First-principles data

## clean GaP(110) slab, etch step *GaF2 + HF(g) → *GaF2-F + H (on 1 P), where F is shared with Ga (HF splitting its H-F bond; once the site has reacted with 2 HF), 1.25 nm² cell
r2SCAN+rVV10 results
equilibrium length of the newly formed Ga-F bond in the optimized product structure: 1.96 Å